DFT results

Crystal  Space group  Method  Result
CsRbPb2Bi2  Imm2  r2SCAN+rVV10  d$_{NN}$(Bi–Bi) 3.05 Å; nearest-neighbour bond length d(Pb–Bi) 3.12 Å; nearest-neighbour bond length d(Rb–Pb) 4.03 Å; nearest-neighbour bond length d(Cs–Bi) 4.11 Å
Br$_{2}$ClInSn  Imm2, no. 44  r2SCAN+rVV10  nearest-neighbour bond length d(In–Cl) 2.63 Å; nearest-neighbour bond length d(In–Sn) 2.94 Å; nearest-neighbour bond length d(Sn–Br) 2.99 Å
C$_{14}$H$_{13}$N$_{3}$O$_{7}$Zn  P$\bar{1}$, no. 2  r2SCAN+rVV10  nearest-neighbour bond length d(N–Zn) 2.04 Å
AlNaP$_{2}$Rb$_{2}$  Ibam, no. 72  r2SCAN+rVV10  nearest-neighbour bond length d(Al–P) 2.44 Å; nearest-neighbour bond length d(Na–P) 2.87 Å; nearest-neighbour bond length d(Rb–P) 3.39 Å
cubic ZIS  -  r²SCAN  nearest-neighbour bond length d(Zn–S) 2.38 Å; nearest-neighbour bond length d(In–S) 2.62 Å
F$_{8}$Pd$_{2}$Tl  C2/c, no. 15  r²SCAN  nearest-neighbour bond length d(Pd–F) 1.95 Å; nearest-neighbour bond length d(Tl–F) 2.12 Å
U4PS3  R-3m  r²SCAN  nearest-neighbour bond length d(U–P) 2.80 Å; nearest-neighbour bond length d(U–S) 2.80 Å
GaSb$_{2}$Ti$_{8}$  C2/m, no. 12  r²SCAN  d$_{NN}$(Ti–Ti) 2.72 Å; nearest-neighbour bond length d(Ti–Ga) 2.79 Å; nearest-neighbour bond length d(Ti–Sb) 2.82 Å
Cu$_{9}$In$_{2}$Ti  R$\bar{3}$m, no. 166  r²SCAN  d$_{NN}$(Cu–Cu) 2.42 Å; nearest-neighbour bond length d(Cu–In) 2.77 Å; nearest-neighbour bond length d(Ti–Cu) 2.82 Å
AgTi$_{8}$Zn$_{3}$  P4/mmm, no. 123  r²SCAN  nearest-neighbour bond length d(Ti–Zn) 2.74 Å; d$_{NN}$(Ti–Ti) 2.80 Å; nearest-neighbour bond length d(Ti–Ag) 2.90 Å
AlGeZr$_{2}$  P2$_{1}$/m, no. 11  r²SCAN  nearest-neighbour bond length d(Al–Ge) 2.55 Å; nearest-neighbour bond length d(Zr–Ge) 2.79 Å
As$_{2}$Cs$_{2}$LiSc  Ibam, no. 72  r2SCAN+rVV10  nearest-neighbour bond length d(Sc–As) 2.66 Å; nearest-neighbour bond length d(Li–As) 2.81 Å; nearest-neighbour bond length d(Cs–As) 3.61 Å
Co$_{2}$Ni$_{6}$Rh  C2/m, no. 12  r²SCAN  nearest-neighbour bond length d(Co–Ni) 2.44 Å; d$_{NN}$(Ni–Ni) 2.46 Å; nearest-neighbour bond length d(Ni–Rh) 2.51 Å
LaNa$_{3}$Te$_{6}$Y$_{2}$  C2/m, no. 12  r2SCAN+rVV10  nearest-neighbour bond length d(Y–Te) 3.09 Å; nearest-neighbour bond length d(Na–Te) 3.16 Å; nearest-neighbour bond length d(La–Te) 3.20 Å
ordered ZnBr$_{0.5}$Cl$_{1.5}$  Pmm2, no. 25  r2SCAN+rVV10  nearest-neighbour bond length d(Zn–Cl) 2.28 Å; nearest-neighbour bond length d(Zn–Br) 2.40 Å
NpHBr5  C2/c  r2SCAN+rVV10  nearest-neighbour bond length d(H–Br) 1.70 Å; nearest-neighbour bond length d(Np–Br) 2.65 Å
AsCNa$_{2}$NiO$_{7}$  P2$_{1}$/m, no. 11  r2SCAN+U  nearest-neighbour bond length d(C–O) 1.24 Å; nearest-neighbour bond length d(As–O) 1.68 Å; nearest-neighbour bond length d(Ni–O) 1.91 Å; nearest-neighbour bond length d(Na–O) 2.28 Å
Cl$_{6}$LaPu  P$\bar{6}$, no. 174  r2SCAN+rVV10  nearest-neighbour bond length d(Pu–Cl) 2.90 Å; nearest-neighbour bond length d(La–Cl) 2.94 Å
Cs$_{2}$PSe$_{5}$  P$\bar{1}$, no. 2  r2SCAN+rVV10  nearest-neighbour bond length d(P–Se) 2.17 Å; d$_{NN}$(Se–Se) 2.31 Å; nearest-neighbour bond length d(Cs–Se) 3.60 Å
Co$_{3}$Hf$_{2}$V  R$\bar{3}$m, no. 166  r²SCAN  nearest-neighbour bond length d(V–Co) 2.38 Å; nearest-neighbour bond length d(Hf–Co) 2.75 Å
Cu$_{2}$SeY$_{2}$  R$\bar{3}$m, no. 166  r²SCAN  d$_{NN}$(Cu–Cu) 2.34 Å; nearest-neighbour bond length d(Y–Cu) 2.97 Å; nearest-neighbour bond length d(Y–Se) 2.97 Å
CaScSe$_{4}$Sr$_{2}$  P2/m, no. 10  r2SCAN+rVV10  nearest-neighbour bond length d(Sc–Se) 2.82 Å; nearest-neighbour bond length d(Ca–Se) 2.91 Å; nearest-neighbour bond length d(Sr–Se) 3.03 Å
Au$_{2}$Ba$_{7}$Mg$_{2}$  Cmmm, no. 65  r²SCAN  d$_{NN}$(Mg–Mg) 3.04 Å; nearest-neighbour bond length d(Ba–Au) 3.23 Å
C3H12F3N  Pnma  r2SCAN+rVV10  nearest-neighbour bond length d(H–F) 0.99 Å; nearest-neighbour bond length d(H–N) 1.04 Å; nearest-neighbour bond length d(C–H) 1.09 Å
Nb$_{5}$Pt$_{2}$Ti  P$\bar{4}$m2, no. 115  r²SCAN  d$_{NN}$(Nb–Nb) 2.57 Å; nearest-neighbour bond length d(Ti–Nb) 2.57 Å; nearest-neighbour bond length d(Nb–Pt) 2.84 Å
La4O2Se3  C2/m  r²SCAN  nearest-neighbour bond length d(La–O) 2.39 Å; nearest-neighbour bond length d(La–Se) 2.95 Å
Fe4Ni15Sn  P4/mmm  r²SCAN  nearest-neighbour bond length d(Fe–Ni) 2.46 Å; d$_{NN}$(Ni–Ni) 2.46 Å; nearest-neighbour bond length d(Ni–Sn) 2.52 Å
IrNiSn$_{2}$  P$\bar{3}$m1, no. 164  r²SCAN  nearest-neighbour bond length d(Ni–Sn) 2.64 Å; nearest-neighbour bond length d(Ni–Ir) 2.65 Å
TlBr$_{3}$ (thallium(III) bromide)  R$\bar{3}$, no. 148  r2SCAN+rVV10  nearest-neighbour bond length d(Tl–Br) 2.77 Å
C14H15NO5  P-1  r2SCAN+rVV10  nearest-neighbour bond length d(H–N) 1.03 Å; nearest-neighbour bond length d(C–H) 1.08 Å; nearest-neighbour bond length d(C–O) 1.21 Å; d$_{NN}$(C–C) 1.39 Å
Bi12FeO20  I222  r2SCAN+U  nearest-neighbour bond length d(Fe–O) 1.80 Å; nearest-neighbour bond length d(Bi–O) 2.07 Å
NSnTi$_{3}$  Cmcm, no. 63  r²SCAN  nearest-neighbour bond length d(Ti–N) 2.06 Å; nearest-neighbour bond length d(Ti–Sn) 2.82 Å